| Formula | Case | Functional | Remark | Result |
|---|---|---|---|---|
| non-crystalline In-Ga oxide of metal composition In:Ga = 1:2 | O atom (bonded to 3 In and 1 Ga; 3.26 Å from the defect) at an O vacancy holding one H (charge -1; as H on metal; the missing O was bonded to 2 In and 2 Ga; nearest metals In at 1.8 Å, Ga at 2.0 Å, In at 2.1 Å, Ga at 2.5 Å and Ga at 3.7 Å) | LAK on r2SCAN geometries | such values missed their lab check; a learned potential made the glass; metals trap two of the electrons, and in HSE06 such forms are almost never as stable as charge +1 | quadrupole coupling C_Q of ¹⁷O 2.61 MHz |
| SiF3-NHSiH3 + NH3 reaction in water (Si–N bond breaking, silicon nitride cluster model) | 3 additional explicit water molecules, 1 M etchant, associative mechanism | LC-ωPBE-D3(BJ)/SMD//B3LYP-D4 | this method missed its lab check; the change with temperature is unreliable; ωB97M-V's Si-N barriers are far below those from measured etch rates | log10 of the Eyring rate per bond in s⁻¹ (80 °C, 1 mol/L of etchant) 5.0 |